DFT results

- Cr2Si5O12 (C2): r2SCAN+U mass per unit volume 2.89 g/cm³, ΔE vs. competing phases 77 meV atom⁻¹
- Rh$_3$Ge$_7$ (Im$\bar{3}$m): r2SCAN mass per unit volume 8.30 g/cm³, ΔE vs. competing phases 76 meV atom⁻¹, cohesive energy 4.61 eV per atom, density of states at the Fermi energy 0.24 per eV per atom
- Ba$_3$Mn$_4$Hg$_2$As$_4$ (I4/mmm): r2SCAN mass per unit volume 6.76 g/cm³, ΔE vs. competing phases 26 meV atom⁻¹, cohesive energy 3.29 eV per atom, density of states at the Fermi energy 0.29 per eV per atom
- CoAgAs (P2$_1$/m): r2SCAN+rVV10 mass per unit volume 9.03 g/cm³, ΔE vs. competing phases 75 meV atom⁻¹, cohesive energy 3.82 eV per atom, density of states at the Fermi energy 0.33 per eV per atom
- Co$_2$InAlO$_6$ (P2$_1$/c): r2SCAN+U mass per unit volume 6.31 g/cm³, ΔE vs. competing phases 59 meV atom⁻¹
- Ru$_2$IrO$_5$ (P4/m): r2SCAN mass per unit volume 7.31 g/cm³, ΔE vs. competing phases 363 meV atom⁻¹, cohesive energy 4.95 eV per atom, density of states at the Fermi energy 0.42 per eV per atom
- Ni$_3$VO$_5$ (P$\bar{1}$): r2SCAN+U mass per unit volume 5.69 g/cm³, ΔE vs. competing phases 20 meV atom⁻¹
- AlZr2Se6 (C2/m): r2SCAN+rVV10 mass per unit volume 5.00 g/cm³, ΔE vs. competing phases 42 meV atom⁻¹, cohesive energy 4.84 eV per atom
- Bi$_2$SnO$_4$ (P1): r2SCAN+rVV10 mass per unit volume 8.30 g/cm³, ΔE vs. competing phases 76 meV atom⁻¹, cohesive energy 4.28 eV per atom
- TiSbO$_2$ (Cmc2$_1$): r2SCAN+U+rVV10 mass per unit volume 5.49 g/cm³, ΔE vs. competing phases 51 meV atom⁻¹, density of states at the Fermi energy 0.20 per eV per atom
- Zr2Zn2Sn (Pmmm): r2SCAN mass per unit volume 7.55 g/cm³, ΔE vs. competing phases 73 meV atom⁻¹, cohesive energy 3.93 eV per atom, density of states at the Fermi energy 0.44 per eV per atom
- CuSc$_2$TaN$_4$ (Cm): r2SCAN mass per unit volume 7.05 g/cm³, ΔE vs. competing phases 129 meV atom⁻¹, cohesive energy 6.27 eV per atom
- La$_2$Mn$_2$Ge$_2$N (C2/m): r2SCAN mass per unit volume 6.61 g/cm³, ΔE vs. competing phases -5 meV atom⁻¹, cohesive energy 4.75 eV per atom, density of states at the Fermi energy 0.23 per eV per atom
- Fe$_{32}$AsSe$_8$S$_{23}$ (Cm): r2SCAN mass per unit volume 4.15 g/cm³, ΔE vs. competing phases 10 meV atom⁻¹, cohesive energy 4.25 eV per atom, density of states at the Fermi energy 0.13 per eV per atom
- Co$_2$O(PO$_4$) (I4$_1$/amd): r2SCAN+U mass per unit volume 4.38 g/cm³, density of states at the Fermi energy 0.116 per eV per atom
- La$_3$InO$_6$ (R3): r2SCAN mass per unit volume 6.46 g/cm³, ΔE vs. competing phases 89 meV atom⁻¹, cohesive energy 6.27 eV per atom